Computed values

GeSi8C (No. 160) by PET-MAD-S 1.6 (machine-learned potential) => elastic constant C44 56.57 GPa, Poisson's ratio (Hill average) 0.246, Vickers hardness (empirical estimate) 8.929 GPa, longitudinal speed of sound in a polycrystal 7.921 km/s, transverse speed of sound in a polycrystal 4.597 km/s, elastic Debye temperature 575.7 K
PtNi2Cu3 (R-3m) by MACE-MPA-0 (machine-learned potential) => elastic constant C44 46.87 GPa, Poisson's ratio (Hill average) 0.335, longitudinal speed of sound in a polycrystal 4.621 km/s, transverse speed of sound in a polycrystal 2.303 km/s, elastic Debye temperature 333.9 K
PbSb2O6 (No. 162) by MACE-MPA-0 (machine-learned potential) => elastic constant C44 34.21 GPa, Poisson's ratio (Hill average) 0.289, longitudinal speed of sound in a polycrystal 4.698 km/s, transverse speed of sound in a polycrystal 2.561 km/s, elastic Debye temperature 342.6 K
CaSn2Te3 (No. 164) by MACE-MPA-0 (machine-learned potential) => elastic constant C44 31.66 GPa, Poisson's ratio (Hill average) 0.263, longitudinal speed of sound in a polycrystal 3.454 km/s, transverse speed of sound in a polycrystal 1.960 km/s, elastic Debye temperature 201.7 K
Ca2In2S5 (No. 164) by PET-OMAD-S+D3(BJ) (machine-learned potential) => elastic constant C44 7.89 GPa, Poisson's ratio (Hill average) 0.376
ordered BaSe0.75Te0.25 (No. 139) by HSE06 => elastic constant C44 15.30 GPa, Poisson's ratio (Hill average) 0.253, longitudinal speed of sound in a polycrystal 3.593 km/s, transverse speed of sound in a polycrystal 2.067 km/s, elastic Debye temperature 202.7 K
Ti2Pd2GaSb (No. 122) by SevenNet-0 (machine-learned potential) => elastic constant C44 15.62 GPa, Poisson's ratio (Hill average) 0.436, longitudinal speed of sound in a polycrystal 4.286 km/s, transverse speed of sound in a polycrystal 1.444 km/s, elastic Debye temperature 183.5 K
Li2ZnHfS4 (P-42m) by SevenNet-0 (machine-learned potential) => elastic constant C44 19.24 GPa, highest zone-centre vibration of the computed cell 358.4 cm⁻¹, Poisson's ratio (Hill average) 0.330, longitudinal speed of sound in a polycrystal 4.021 km/s, transverse speed of sound in a polycrystal 2.026 km/s, elastic Debye temperature 242.3 K